{"compound": "face-centered cubic Rh", "system": "Zn substitutional, sublattice concentration 1/27", "method": "optB88-vdW", "remark": "doubtful: it includes the strain energy of another functional's geometry", "energy of substitution [eV]": -0.3}
{"compound": "Ta3B2", "space_group": "P4/mbm", "system": "Na substituting for Ta (12-fold site), 1 in 18", "method": "DFT (r2SCAN)", "energy of substitution [eV]": 4.1}
{"compound": "monoclinic WNiCa2O6", "space_group": "No. 14", "system": "Pt replacing Ni, sublattice concentration 1/4", "method": "DFT (PBEsol)", "energy of substitution [eV]": 2.5}
{"compound": "tetragonal CrBaS2", "space_group": "No. 129", "system": "Cs replacing Ba, sublattice concentration 1/8", "method": "mBEEF", "remark": "doubtful: it includes the strain energy of another functional's geometry", "energy of substitution [eV]": 2.4}